Compound & Space group & Case & Method & Remark & Result \\
\hline
HfSiO$_4$ & I4$_1$/amd, No. 141 & Co interstitial (Co$_{\mathrm{i}}$) & DD-RSH-CAM & a lower state may be missing; less sure for a partly filled d or f shell; this method missed its lab check & (0/2-) charge transition level above the VBM 7.69 eV; (0/2-) charge transition level below the CBM 1.20 eV; (2-/3-) charge transition level above the VBM 8.26 eV; (2-/3-) charge transition level below the CBM 0.63 eV \\
hydroxylated (101) face of α-cristobalite SiO$_2$ with 4.9 OH nm⁻² present as single silanols & - & band of the O-H stretch of weakly hydrogen-bonded OH bonded to Si (2 modes per cell) at the reacting site before the step B-O-H* + HfCl4 → B-O-HfCl3* + HCl (earlier: BCl3 binds at O-H and loses Cl as HCl, then H2O replaces the grafted group's Cl with OH, releasing HCl (twice)), 1.6 nm² cell & DFT-PBEsol & - & bond length averaged over the stretching bonds 0.980 Å \\